First-principles data

Calculations on BiMg2SrSb in P3m1, no. 156 with r²SCAN+rVV10 and r²SCAN yield an elastic constant (C11) of 79.8 GPa, an elastic constant (C12) of 24.7 GPa, an elastic constant (C13) of 21.4 GPa, an elastic constant (C33) of 70.9 GPa, an elastic constant (C44) of 30.2 GPa and an elastic constant (C14) of 5.9 GPa.
Calculations on CdP2 in I4122, no. 98 with r²SCAN with spin–orbit coupling (remark: The undoped crystal's own electrons and holes change the coefficient by 10 μV/K or more up to 10¹⁸ per cm³ at 900 K, and the second set's often at heavier doping and lower temperature too. Those values hang on the gap, and on giving electrons and holes the same relaxation time. r2SCAN usually makes a gap too narrow. HSE06 gives these bands a gap of 1.36 eV) yield a undoped Seebeck coefficient (600 K) of -232 μV/K and a undoped Seebeck coefficient (900 K) of -165 μV/K.
With r2SCAN, we obtain for DyBi2O4I in P4/mmm (at 300 K) a lattice thermal conductivity (a) of 7.8 W/(m K), a lattice thermal conductivity (b) of 7.8 W/(m K) and a lattice thermal conductivity (c) of 1.3 W/(m K).
With r2SCAN, we obtain for BaCaH2P2O8 in P21/c, no. 14 a mean phonon frequency (Ba) of 95 cm-1, a mean phonon frequency (Ca) of 204 cm-1, a mean phonon frequency (H) of 1548 cm-1, a mean phonon frequency (P) of 633 cm-1 and a mean phonon frequency (O) of 493 cm-1.
With r2SCAN, we obtain for YSiBO5 in P31, no. 144 a vibrational free energy (50 K) of 100 meV/atom, a vibrational free energy (100 K) of 99 meV/atom, a vibrational free energy (200 K) of 93 meV/atom, a vibrational free energy (298 K) of 82 meV/atom, a vibrational free energy (600 K) of 17 meV/atom and a vibrational free energy (1000 K) of -118 meV/atom.
With r2SCAN, we obtain for TiCr3Mg2S8 in R-3m, no. 166 (evaluated at temperature T = 300 K) a frequency below which heat is carried (50%) of 58 cm-1 and a frequency below which heat is carried (90%) of 142 cm-1.
With r2SCAN, we obtain for Y2O6S in C2/c, no. 15 (remark: without LO-TO splitting) a highest zone-center phonon frequency of 1178 cm⁻¹.
With r2SCAN, we obtain for LaRu4P12 in Im-3 a mean on site force constant (La) of 79 N/m, a mean on site force constant (Ru) of 299 N/m and a mean on site force constant (P) of 206 N/m.